First-principles data

| Compound | Space group | Method | Volume per atom [Å3/atom] |
|---|---|---|---|
| NbV2Ga4 | I4/mmm | r2SCAN | 15.0 |
| Sr2Zn2Sn | C2/m | r2SCAN | 28.4 |
| CsCo2As2 | I4/mmm | r2SCAN | 21.5 |
| CsGdZnS3 | Cmcm | r²SCAN+rVV10 | 27.1 |
| Ca2Au2In3Ga | Cm | r2SCAN | 22.6 |
| Cs2CeW3O12 | R-3m | r2SCAN | 16.6 |
| Li2TlTaS4 | I-42m | r2SCAN | 23.9 |
| NbPdZn | Cmcm | r2SCAN | 15.3 |